HSE06, as a correction to r²SCAN+rVV10 run on hexagonal ErInO3(11-20) slab (remark: 4f levels left out) finished: ionisation energy by HSE06 = 6.66 eV, electron affinity by HSE06 = 3.15 eV